DFT results

harmonic transition-state theory on optB88-vdW//rev-vdW-DF2 run on dissociation of adsorbed CH3CHCH3 into CH3CCH3* and H* on Si-terminated t-WSi2(112) (tetragonal) (remark: the same calculation in rev-vdW-DF2 missed its lab check on barriers; the barrier may be too low, as DFT didn't follow the whole path) finished: log10 of the forward rate coefficient in s⁻¹ at 200 °C = -3.9, log10 of the forward rate coefficient in s⁻¹ at 300 °C = -1.0, log10 of the forward rate coefficient in s⁻¹ at 400 °C = 0.9, log10 of the backward rate constant in site⁻¹ s⁻¹ at 300 °C and unit coverages = 3.8
r2SCAN meta-GGA run on P solute at the Σ9(114)[1-10] STGB in bcc W, 1 solute atom per 0.85 nm² (remark: not checked against measurements) finished: FS segregation energy with the solute in its most stable site on either fracture surface, substitutional site in bulk W as zero (negative = bound) = -4.49 eV
transition-state theory on HSE06-D3(BJ)//r2SCAN+rVV10 with a CCSD(T) cluster correction run on H-Si(111) surface with each top Si atom singly terminated, etch step (*Si)3Si(OH) + H2O(g) → (*Si)2Si(OH)2 + *SiH (H2O breaking the Si-Si back bond), lateral cell size: 1.15 nm² (remark: r2SCAN+rVV10 missed its lab check on barriers) finished: common logarithm of the rate in s⁻¹ per empty site for crossing the barrier from the gas at 1 Torr and 25 °C = -27.4, common logarithm of the rate in s⁻¹ per empty site for crossing the barrier from the gas at 1 Torr and 250 °C = -14.8, common logarithm of the rate in s⁻¹ per empty site for crossing the barrier from the gas at 1 Torr and 600 °C = -8.0, log base 10 of the per-second reaction rate constant of the adsorbed species at 25 °C = -23.1, log base 10 of the per-second reaction rate constant of the adsorbed species at 250 °C = -8.2, log base 10 of the per-second reaction rate constant of the adsorbed species at 600 °C = -0.3
r2SCAN meta-GGA run on reduced-density amorphous InGaZnO4 (ρ = 4.75 g cm⁻³), O atom (bonded to 2 In and 1 Ga; 3.25 Å from the defect) at an O vacancy (charge 0; the missing O was bonded to 1 In and 2 Zn; nearest metals In at 2.0 Å, Zn at 2.2 Å, Zn at 2.6 Å, Ga at 3.1 Å and Ga at 3.3 Å) (remark: such values missed their lab check; a learned potential made the glass; includes a lasting rearrangement of the glass; the sign means little, as η is near 1) finished: electric quadrupole coupling constant C_Q of the O-17 nucleus = 3.64 MHz, electric-field-gradient (EFG) asymmetry η = 0.90
B2GP-PLYP-D3(BJ)//ωB97X-D3(BJ) run on gaseous OsOCl⁺, triplet, cation of: chlorooxoosmium (remark: a ground state's spin is unsure) finished: electronic energy of the quintet relative to the triplet = 0.47 eV
r2SCAN+rVV10 run on clean alpha-phase Al2O3(0001) substrate after RuO4 adsorption, associative (non-dissociative) adsorption at 0.73 nm⁻² (remark: the gap nearly closes, so it's sensitive to the cell and method) finished: d_min(O_ads-Al_surf) = 1.95 angstrom, largest adsorption-induced change in Ru-O bond length = 0.077 angstrom
CCSD(T)//ωB97X-D3(BJ) run on electron-impact dissociative attachment of ZrH3 gas forming ZrH2 and H⁻ (remark: not checked against measurements) finished: reaction threshold energy from thermochemistry at 0 K = 2.43 eV
ωB97M-V//ωB97X-D3(BJ) run on H⁻ formation from gas-phase AlHBr2⁻ by neutral loss of AlBr2 (remark: not checked against measurements) finished: dissociation energy at 0 K = 3.77 eV
transition-state theory with Eckart tunneling on r2SCAN-D4//ωB97X-D3(BJ) run on gas-phase oxidative addition Ir(C2H4)Cp + H2O → IrH(C2H4)Cp(OH) (remark: the same calculation in ωB97M-V missed its lab check on rates; may be far slower at low pressure) finished: log10 of the high-pressure-limit rate constant (cm³ molecule⁻¹ s⁻¹) at 100 °C = -12.4, log10 of the high-pressure-limit rate constant (cm³ molecule⁻¹ s⁻¹) at 200 °C = -12.6, log10 of the high-pressure-limit rate constant (cm³ molecule⁻¹ s⁻¹) at 300 °C = -12.7, log10 of the high-pressure-limit rate constant (cm³ molecule⁻¹ s⁻¹) at 400 °C = -12.8
ωB97M-V with measured sublimation enthalpies and rev-vdW-DF2's formation energy of the solid run on reaction Ru(acac)2(CO)2(g) + Al(CH3)3(g) → RuAl(s) + 1/2 CH3CHCHC(CH3)O(g) + 3 CH3CCH(g) + 3/2 HCHO(g) + 2 CO(g) + 2 H2O(g), acac: acetylacetonate (remark: this method missed its lab check) finished: ΔH_r at 298 K = 6.75 eV
transition-state theory with Eckart tunneling on PW6B95-D3(BJ)//ωB97X-D3(BJ) run on homogeneous gas reaction in which MoOCl4 and SiH2I2 swap ligands to yield MoOCl3I and SiH2ClI (remark: not checked against measurements) finished: log10 of the high-pressure-limit rate constant (cm³ molecule⁻¹ s⁻¹) at 100 °C = -23.7, log10 of the high-pressure-limit rate constant (cm³ molecule⁻¹ s⁻¹) at 200 °C = -21.9, log10 of the high-pressure-limit rate constant (cm³ molecule⁻¹ s⁻¹) at 300 °C = -20.8, log10 of the high-pressure-limit rate constant (cm³ molecule⁻¹ s⁻¹) at 400 °C = -19.9
optB88-vdW//rev-vdW-DF2 run on Hf(N(CH3)2) adsorbed on Hf/N-terminated HfN(100) (remark: the same calculation in rev-vdW-DF2 missed its lab check; the program warned about an electronic state) finished: ΔE_form (ref. Hf(s), CH4(g), NH3(g), H2(g)) = 1.75 eV